Calculated properties

With r2SCAN, from the elastic constants, we obtain for Ba3Sr6La6Al6Re4O35 in Immm a polycrystalline P-wave velocity V<sub>P</sub> of 6.49 km s⁻¹, a v<sub>t</sub> (polycrystal) of 3.67 km s⁻¹ and an elastic Debye temperature of 520 K.
With r2SCAN, from the elastic constants, we obtain for Li<sub>2</sub>B<sub>3</sub>O<sub>4</sub>N in Cmc2<sub>1</sub>, No. 36 a polycrystalline P-wave velocity V<sub>P</sub> of 10.54 km s⁻¹, a v<sub>t</sub> (polycrystal) of 6.23 km s⁻¹ and an elastic Debye temperature of 1058 K.
Experiment gives ScAlO3 (Pnma) a longitudinal speed of sound of 10.08 km/s (perovskite, isotropic aggregate value) and a transverse speed of sound of 5.72 km/s (perovskite, isotropic aggregate value). With r2SCAN, from the elastic constants, we obtain for ScAlO3 perovskite in Pnma a polycrystalline P-wave velocity V<sub>P</sub> of 9.70 km s⁻¹, a v<sub>t</sub> (polycrystal) of 5.54 km s⁻¹ and an elastic Debye temperature of 869 K.
Calculations on Ac4Ni3Pt2Hf5Ge4As2F10 in R3m with r2SCAN, from the elastic constants yield a polycrystalline P-wave velocity V<sub>P</sub> of 4.52 km s⁻¹, a v<sub>t</sub> (polycrystal) of 2.40 km s⁻¹ and an elastic Debye temperature of 308 K.
With r2SCAN+rVV10, from the elastic constants, we obtain for chalcopyrite SnZnN<sub>2</sub> a polycrystalline P-wave velocity V<sub>P</sub> of 6.09 km s⁻¹, a v<sub>t</sub> (polycrystal) of 3.22 km s⁻¹ and an elastic Debye temperature of 443 K.
Calculations on Cs2UO4 in I4/mmm with r2SCAN, from the elastic constants yield a polycrystalline P-wave velocity V<sub>P</sub> of 3.49 km s⁻¹, a v<sub>t</sub> (polycrystal) of 1.93 km s⁻¹ and an elastic Debye temperature of 216 K.
Calculations on ScYO<sub>3</sub> in R3c, No. 161 with r2SCAN, from the elastic constants yield a polycrystalline P-wave velocity V<sub>P</sub> of 7.44 km s⁻¹, a v<sub>t</sub> (polycrystal) of 4.06 km s⁻¹ and an elastic Debye temperature of 574 K.
Calculations on NaTcO<sub>5</sub>As in C2/c, No. 15 with r2SCAN, from the elastic constants yield a polycrystalline P-wave velocity V<sub>P</sub> of 5.94 km s⁻¹, a v<sub>t</sub> (polycrystal) of 3.29 km s⁻¹ and an elastic Debye temperature of 460 K.